Simulation summary

| Compound | System | Functional | Remark | Intrinsic coercive field from the maximum slope of the switching path, forward [MV/cm] | Intrinsic coercive field from the maximum slope of the switching path, backward [MV/cm] |
|---|---|---|---|---|---|
| polar orthorhombic (Pca21) Hf0.5Zr0.5O2 with Ba on 3.12% of the cation sites and compensating vacancies on 1.56% of the O sites | (001) film at 0% biaxial strain, one quasi-random Zr16Hf15BaO63 cell, uniform polarization reversal with oxygen crossing the cation planes, through Pbcm | r²SCAN+rVV10 | this method missed its lab check; real films switch at far lower fields | 16.6 | 16.3 |